Simulation summary

We ran r2SCAN+U on Cl6 In2 Na1 U1 (R3) and found that its magnetization M is 0.30 Bohr magnetons per atom.